First-principles data

r²SCAN+rVV10 predicts that Cu2O(111), bare before modification, with each of 4.8 O per nm² replaced by 2 Cl (1.24 nm^2 surface supercell) (remark: a rebuilt layer, which a real surface needn't reach; from a provisional projection) has an ICOHP(Cl-Cu), mean for added Cl bonded to 2 Cu of -2.49 eV and a mean ICOBI per Cl–Cu bond, added Cl with 2 Cu neighbours of 0.36.